{"compound": "RbGaIn2Cl6", "space_group": "R3", "method": "GGA-PBEsol", "hole mass (harmonic mean over directions) [m_e]": 3.953, "elastic constant C11 [GPa]": 25.47, "elastic constant C12 [GPa]": 25.22, "elastic constant C13 [GPa]": 13.35, "elastic constant C33 [GPa]": 6.24}
{"compound": "Cd2HfSnO6", "space_group": "R3", "method": "r2SCAN meta-GGA", "remark": "doubtful: two programs disagree under PBEsol", "hole mass (harmonic mean over directions) [m_e]": 2.506}